Calculated properties

- Pd₇InSb₂As₂ (No. 12), point defect As_Pd⁰ (12-fold site), 48-atom supercell: HISS density of states N(E) averaged over approximately EF ± 0.4 eV 0.259 states/eV per atom
- TiSi₅C₆ (No. 146): r²SCAN+rVV10 calculated largest Eg near the Fermi energy 1.964 eV, calculated E_gap (HOMO-LUMO) 1.964 eV